DFT results

Task: estimate the HSEsol+SOC result for intermetallic Ru2Al11Pb [Imm2] (near pair).
Answer: density of states within about 0.4 eV of the Fermi level 0.291 states/eV per atom

Task: estimate the PET-MAD-S 1.6+D3(BJ) (machine-learned potential) result for the (11-20) surface plane of radium calcium arsenide (RaCa2As2) [P-3m1] (9.7 Å thick film).
Answer: surface energy 0.9 J/m²

Task: estimate the r²SCAN+D3(BJ)+SOC result for the (111) surface plane of L12 Pt3In (11.5 Å thick film).
Answer: work function 4.9 eV

Task: estimate the optB88-vdW result for a nanosheet of WSTe [Pm] (2-layer slab).
Answer: electron affinity 4.0 eV